Simulation summary

zinc metastannate [C2/m]
functional: PBEsol
average volume per atom: 12.2 A^3/atom

Ta<sub>3</sub>Ti<sub>2</sub>CN<sub>4</sub> [P-6m2]
functional: r²SCAN
formation energy: -1.19 eV per atom